Calculated properties

NaSnGaF6 (sodium tin gallium fluoride) (space group P3, #143) by r2SCAN+rVV10 -> lowest optical phonon at the zone centre (negative if imaginary) 86.21 cm⁻¹
InGaSTe2 (space group Cc, #9) by hybrid DFT (HSE06) -> calculated band gap 2.14 eV